DFT results

Within DFT-LDA, the P21/c monoclinic phase of ZrO2 with Ca dopants at 9.38% of cation sites and charge-neutralizing O vacancies at 4.69% of sites (relaxed lattice parameters and positions (zero stress), one Zr29Ca3O61 SQS, no configurational averaging) (remark: not checked against measurements) is found to have a mean electronic dielectric constant of 5.05.
In/Nb co-substituted HfO2 (monoclinic, P21/c) with cation fractions of 3.12% and 3.12%, respectively (relaxed lattice parameters and positions (zero stress), one Hf30InNbO64 SQS, no configurational averaging) was studied in DFT-LDA (remark: not checked against measurements), where its mean electronic dielectric constant equals 5.05.